{"compound": "dried amorphous SiO2, with strained, exposed Si and 1.4 free OH per nm²", "system": "F atom (bonded to B; one of 3 alike) of intact adsorbed BF3, coverage 0.69 per nm²", "method": "r²SCAN on r²SCAN+rVV10 geometries", "remark": "one small patch, and a learned potential made the glass; the surface is metastable, as it has a lower form; at best metastable, as a reacted form is lower", "Bader charge of F (ground state) [e]": -0.84, "Bader charge of F (with the core hole, counting its charge) [e]": -0.01, "adsorbate's gain of Bader electrons with the core hole (which overstates the charge transfer)": 0.11, "range of the initial-state F 1s shifts over the like atoms (highest less lowest) [eV]": 0.20}